Calculated properties

1. Ag2 Au8 In1 Sn1 (C2/m): N12 formation energy -0.10 eV per atom
2. Ir2 Pt2 Rh3 (C2/m): HSE formation energy 0.01 eV per atom
3. In1 Pd8 (I4/mmm): SevenNet-0 (machine-learned potential) formation energy -0.18 eV per atom
4. Br2 K1 Li1 (Cmcm): PET-MAD-S 1.6 (machine-learned potential) formation energy -1.96 eV per atom